First-principles data

Q: What does DFT-r2SCAN give for a (111) slab of Fe3Zn2B in P4132, #213?
A: The surface formation energy is 2.2 J/m^2.